We ran DFT-LDA on Fe4Co3Mn (Im-3m) and found that its net spin moment is 2.1 Bohr magnetons per atom.